Calculated properties

When the (110) AlCa2Sr surface [P4/mmm] (5.3 Å film) is calculated with hybrid DFT (HSE06), the vacuum work function is 2.77 eV. When a neutral missing Te atom in a sheet of SnTeS4 (36-atom cell) is calculated with DFT (LDA), the electron affinity is 6.29 eV. We ran hybrid DFT (HSE06) on a neutral Ni vacancy in Y2IrNiAl [Imm2] (30-atom cell, from the pure elements) (remark: doubtful: it includes the strain energy of another functional's geometry) and found that its defect formation energy is 1.71 eV. When the (110) Ni3Co surface [P4/mmm] (6.9 Å film) is calculated with vdW-DF2, the magnetization M is 0.92 μ_B/atom. When the (010) CoCrP surface [Pnma] (3.5 Å film) is calculated with DFT (PBEsol), the mean nearest-neighbor separation is 2.265 Å, the film thickness measured between the outermost atomic centers is 2.110 Å and the shortest interatomic distance d_min is 2.209 Å. We ran PET-OMat-S (machine-learned potential) on a neutral missing Fe atom (next to 8 Fe) in Al3Fe5 [Im-3m] (32-atom cell, Al-rich) and found that its defect formation energy is 1.40 eV. When a neutral missing Ca atom in Au3YCa2 [Cmmm] (24-atom cell) is calculated with HSE12s, the DOS within ~0.4 eV of E_F is 0.583 states/eV per atom. When a neutral missing Ti atom (site 1 of 2) in Ti2HfO6 [Cm] (36-atom cell) is calculated with r²SCAN+rVV10, the total spin moment m_s of the cell is 4 μ_B and the largest atomic spin magnetic moment is 0.765 μ_B. When an ultrathin sheet of PtZrSSe3 [Cm] (1 layer) is calculated with HSE06+D3, the cleavage energy E_cl is 0.26 J/m². We ran AM05 on SrPbSSe [R3m] and found that its calculated band-gap energy is 1.59 eV. When As replacing Ni in NiTi2 [Fd-3m] (1 in 8) is calculated with SOGGA, the DOS within ~0.4 eV of E_F is 1.359 states/eV per atom. We ran PET-OMat-S (machine-learned potential) on SnGeSi7C3 [Cm] and found that its ΔH_f is 0.37 eV per atom. When Cs replacing K in AcKCl4 [P4/mmm] (1 in 4) is calculated with DFT (r2SCAN), the lattice parameter a is 5.012 Å, the lattice constant c is 7.600 Å, the average nearest-neighbor distance at the 8-coordinate dopant site is 3.354 Å and the lattice volume change on a per-atom basis is 3.597 %. When In5Rh [Pmma] is calculated with rMS-RPBEl, the DOS within ~0.4 eV of E_F is 0.354 states/eV per atom. When the (110) Ga2Ni4Y2Sr surface [C2/m] (7.6 Å film) is calculated with DFT (PBEsol), the surface formation energy is 1.50 J/m². We ran DFT (LDA) on Co substituting for Mo in A15 Mo3Si [Pm-3n] (1 in 24) and found that its DOS within ~0.4 eV of E_F is 0.567 states/eV per atom, its total spin moment m_s of the cell is 0.000 μ_B and its largest atomic spin magnetic moment is 0.000 μ_B. When the (100) ordered Ga0.5Al0.5As0.5Sb0.5 surface [Pmm2] (18.8 Å film) is calculated with DFT (LDA) (remark: doubtful: it includes the strain energy of another functional's geometry), the surface formation energy is 0.74 J/m². We ran PET-OMat-S (machine-learned potential) on Pt6CoAl2 [Fmmm] and found that its volume per atom is 14.6 Å³/atom. We ran hybrid DFT (HSE06) on the (100) PtCoFe2 surface [I-4m2] (3.6 Å film) and found that its vacuum work function is 4.20 eV. We ran DFT (PBEsol) on SnHf5Sb2 [I4/mcm] and found that its ΔH_f is -0.51 eV per atom. We ran DFT (PBEsol) on a neutral Te-on-Pd antisite defect (site 4 of 4) in Ni2Pd9Te [P4/mmm] (24-atom cell, from the pure elements) and found that its defect formation energy is -0.58 eV. We ran HSE06+D3 on SnMgAt4 [C2/m] and found that its calculated direct band gap is 2.289 eV. When WMoHfO9 [P4mm] is calculated with HISS, the calculated band-gap energy is 0.00 eV. We ran DFT (PBEsol) on the (10-10) CuNiSb2 surface [P-3m1] (7.0 Å film) and found that its DOS within ~0.2 eV of E_F is 0.562 states/eV per atom. We ran GW (G0W0@r²SCAN) on Se replacing N (site 1 of 4) in Hf3N2O3 [Cm] (1 in 8) and found that its calculated energy gap between occupied and unoccupied states is 1.388 eV. When a neutral missing Ru atom in Fe2RuZr3 [P4/mmm] (24-atom cell) is calculated with BEEF-vdW, the DOS within ~0.4 eV of E_F is 0.641 states/eV per atom, the spin polarisation near the Fermi level is 16.72 %, the total spin moment m_s of the cell is 2.031 μ_B and the largest atomic spin magnetic moment is 0.598 μ_B. When Ba3CaAg4Se2Te2F4 [I4mm] is calculated with DFT (r2SCAN), the volume per atom is 22.9 Å³/atom. We ran hybrid DFT (HSE06) on the (100) MnCu2SiS4 surface [I-42m] (10.6 Å film) and found that its largest atomic spin magnetic moment is 4.300 μ_B. When CaCuIn [P-62m] is calculated with TM, the DOS within ~0.2 eV of E_F is 0.539 states/eV per atom. We ran hybrid DFT (HSE06) on ZnPtRhTi [I-4m2] and found that its DOS within ~0.2 eV of E_F is 0.275 states/eV per atom and its Fermi velocity averaged over the Fermi surface is 7.331 10⁵ m/s. When a (100) film of CaMgGa2Al (about 11 Å thick, with Ge for the outermost Al) is calculated with DFT (PBEsol), the DOS within ~0.2 eV of E_F is 0.431 states/eV per atom. We ran DFT (PBEsol) on Mg3CaF8 [Immm] and found that its volume per atom is 12.1 Å³/atom.